First-principles data

Crystal	Space group	Method	Spontaneous magnetization [T]
BaMnMoO₆	P312, #149	r²SCAN+U	0.27